DFT results

hexagonal SrLa3Rh (P6_3/mmc, no. 194) | r²SCAN | quadrupole coupling size (La) 34.0 MHz | highest NQR line (La) 7.28 MHz | field gradient Vzz (Rh) -5.47 ×10²¹ V/m² | field gradient's asymmetry (Rh) 0.00
Mn2HfF8 (C2/m) | r²SCAN+U | formation energy -3.4 eV/atom